{"compound": "cubic indium sesquioxide", "system": "nitrogen–aluminum complex (N_{O}–Al_{In}), charge +2, spin 1/2, on the In site with 6 O at a mean 2.19 Å, about C1 symmetry, nucleus: In with 5 O at 2.10 to 2.17 Å, 3.04 Å from the atom with the most spin", "method": "PBEsol on HSE06 geometries", "e²Qq/h of ¹¹⁵In [MHz]": 312, "N↑ − N↓ in the atom's Voronoi cell [electrons]": 0.014}